1. HgPSb in Cm, +1.6% strain applied along the [010] axis: r2SCAN meta-GGA density of states within about 0.2 eV of the Fermi level 0.107 states/eV per atom
2. niobium arsenide (NbAs) in I4_1md, (100) in-plane biaxial strain of +1.2%: r2SCAN meta-GGA energy relative to the unstrained cell 3.864 meV/atom, mean in-plane stress, positive in tension 2.906 GPa
3. Mo5Ta in P2/m: r2SCAN+SOC density of states within about 0.4 eV of the Fermi level 0.489 states/eV per atom
4. Ba2AuAs in R3m: DFT (PBEsol) (remark: doubtful) mean electronic relative permittivity 12.08, long-wavelength refractive index (mean over directions) 3.475
5. CoMoNb2 in P4/mmm, +2.4% strain applied along the [001] axis: r2SCAN+rVV10 density of states within about 0.2 eV of the Fermi level 0.623 states/eV per atom, mean Fermi velocity 3.864 10⁵ m/s, spin polarisation near the Fermi level 48.95 %, largest spin moment on one atom 1.622 μB
6. LaInO3 in P63/mmc, at 16 GPa: PBEsol0 calculated band gap 4.6 eV
7. KSe3Sn in P-1: r2SCAN+D3(BJ) volume 31 Å³ per atom
8. AlGa2NP2 in I-4m2: r2SCAN meta-GGA mean electron mass 0.20 electron masses